DFT results

Mg$_{2}$Pt$_{4}$Pd$_{2}$B, (101) surface slab, ~9 Å thick ({111} of the parent cubic lattice), outermost Mg replaced by Cd | PBEsol+DMFT | theoretical band gap 0.00 eV
MgIrZn$_{2}$ (1 0 0) (I4/mmm, #139), 5.7 Å thick film | DFT (PBEsol) | theoretical band gap 0.00 eV
Ag$_{2}$CdGeSe$_{3}$Te (0 1 0) (Cm, #8), 4.2 Å thick film | DFT-LDA | theoretical band gap 1.57 eV
VPO5 (P4/nmm), sheet, 1 layer | HISS | theoretical band gap 4.12 eV
PtSe$_{2}$Br$_{2}$ (C2/m, #12) | GW (G0W0 from r2SCAN) | theoretical band gap 1.64 eV
LaNiAs2 (P4/nmm), (100) surface, 9.9 Å film | HSE12 | theoretical band gap 0.00 eV
B19 VPt (0 0 1) (Pmma, #51), 19.0 Å thick film | optB86b-vdW | theoretical band gap 0.00 eV
Sc$_{3}$RhAl$_{3}$Si$_{2}$ (10$\bar{1}$0) (P$\bar{6}$2m, #189), 5.7 Å thick film | DFT (PBEsol) | theoretical band gap 0.00 eV
Ag$_{5}$Cu$_{4}$ (1 0 0) (Fmm2, #42), 7.8 Å thick film | HSE06 hybrid DFT | theoretical band gap 0.00 eV
CV2 (Pbcn), (110) surface, 3.5 Å film | HSEsol | theoretical band gap 0.00 eV [expt.: bulk VC0.5 (alloy, orthorhombic, Pbcn): band gap 0 eV (a metal, no gap)]
(110)-oriented F6NaRb2Rh surface (Fm-3m), 9.0 Å film | N12 | theoretical band gap 1.51 eV
AgCuAu$_{2}$Sn$_{2}$ (1 1 0) (Cmme, #67), 8.0 Å thick film | HSE06 hybrid DFT | theoretical band gap 0.00 eV